We ran r2SCAN on YRh4Ag in F-43m and found that its interband contribution to ε_2 at 3 eV is 14 and its interband contribution to ε_2 at 5 eV is 7.8. We ran r2SCAN+rVV10 on C7H6BrNO in P2_12_12_1 and found that its n-type DOS effective mass is 9.2 m0, its effective DOS N_c (T = 300 K) is 7e+20 per cm³, its energy separation to the next conduction band is 0.00 eV, its effective mass of a hole (m*_h) is 2.2 m0, its m*_DOS,h is 3.5 m0 and its valence band effective density of states N_v at 300 K is 1.6e+20 per cm³. When Sc3AsOS in P2_1/m is calculated with r2SCAN, the dip position in the reflection spectrum is 460 nm and the reflectance at the local minimum of the reflection spectrum is 24 %. When Zr5CuIn3 in P-62m is calculated with r2SCAN, the magnetic moment is 0.00 μB per atom.